DFT results

Formula; Symmetry; Case; Method; Result; measured
CuO; P42/mmc; -; PET-MAD-S 1.6 (machine-learned potential); softest optical mode frequency at q = 0 (negative if unstable) 170.8 cm⁻¹; -
Ga2AlP3; P3m1; -; GFN1-xTB (tight binding); softest optical mode frequency at q = 0 (negative if unstable) 46.56 cm⁻¹; -
GaBP2; P3m1; (0001) in-plane biaxial strain of +2%, no out-of-plane cell relaxation; PW91; softest optical mode frequency at q = 0 (negative if unstable) 119.8 cm⁻¹; -
TaAg; Cmmm; -; DFT-PBE; softest optical mode frequency at q = 0 (negative if unstable) -32.20 cm⁻¹; -
LuGa2AlO6; Cm; -; SevenNet-l3i5 (machine-learned potential); softest optical mode frequency at q = 0 (negative if unstable) 76.33 cm⁻¹; -
InBN2; R3m; -; PET-OMat-S (machine-learned potential); softest optical mode frequency at q = 0 (negative if unstable) 159.5 cm⁻¹; -
TaNbP2; Imm2; biaxially strained by -1.2% in the (010) plane; DFT-PBE; softest optical mode frequency at q = 0 (negative if unstable) 162.3 cm⁻¹; -
Cd2SSe; P3m1; -; DFT-PBEsol; softest optical mode frequency at q = 0 (negative if unstable) 36.94 cm⁻¹; -
HfZrSe4; P-3m1; biaxially strained by +0.75% in the (0001) plane; PBE+D3(BJ); softest optical mode frequency at q = 0 (negative if unstable) 26.50 cm⁻¹; -
Al2CS; R3m; +1% uniaxial strain along [11-20]; PET-OMAD-S (machine-learned potential); softest optical mode frequency at q = 0 (negative if unstable) 141.1 cm⁻¹; -
Sr2BiNbO6; P4/mmm; -; DFT-PBE; softest optical mode frequency at q = 0 (negative if unstable) -231.2 cm⁻¹; -
SnGe2SeTe2; P3m1; -; MACE-MPA-0 (machine-learned potential); softest optical mode frequency at q = 0 (negative if unstable) 47.66 cm⁻¹; -
w-AlN; -; biaxially strained by +0.75% in the (0001) plane; DFT-PBEsol; "softest optical mode frequency at q = 0 (negative if unstable) 237.4 cm⁻¹; average ε_∞ 4.600"; unstrained AlN (P63mc): electronic permittivity 4.6
Sr2MgOsO6; Fm-3m; -; MACE-MPA-0 (machine-learned potential); softest optical mode frequency at q = 0 (negative if unstable) -102.5 cm⁻¹; -
SnGeSi14; P-42m; -; PET-OMAD-S (machine-learned potential); softest optical mode frequency at q = 0 (negative if unstable) 75.72 cm⁻¹; -
TaNbO5; Pm; (001) in-plane biaxial strain of +2.4%, no out-of-plane cell relaxation; DFT-PBEsol; softest optical mode frequency at q = 0 (negative if unstable) -328.5 cm⁻¹; -
Pb2HfTiO6; R3m; -; MACE-MPA-0 (machine-learned potential); softest optical mode frequency at q = 0 (negative if unstable) -30.89 cm⁻¹; -
PbSi9; I-4m2; -; GFN1-xTB (tight binding); softest optical mode frequency at q = 0 (negative if unstable) 38.85 cm⁻¹; -
LaSi2; P4132; -; PET-OMat-S (machine-learned potential); softest optical mode frequency at q = 0 (negative if unstable) 50.45 cm⁻¹; -
YLaSi2O7; C2; -; DFT-PBEsol; "softest optical mode frequency at q = 0 (negative if unstable) 68.25 cm⁻¹; average ε_∞ 3.369; direction-averaged n(0) 1.835"; -
GaAlSbBi; Pmm2; -; PET-MAD-S 1.6 (machine-learned potential); softest optical mode frequency at q = 0 (negative if unstable) 50.84 cm⁻¹; -
PtSTe; R3m; -; PBE+D3(BJ); softest optical mode frequency at q = 0 (negative if unstable) 96.73 cm⁻¹; -
InAl5N6; P31m; -; DFT-PBE; "softest optical mode frequency at q = 0 (negative if unstable) 168.7 cm⁻¹; average ε_∞ 5.017; direction-averaged n(0) 2.240; refractive index difference n_e − n_o 0.053"; -
ScAl3O6; R3; -; DFT-PBE; softest optical mode frequency at q = 0 (negative if unstable) 232.0 cm⁻¹; -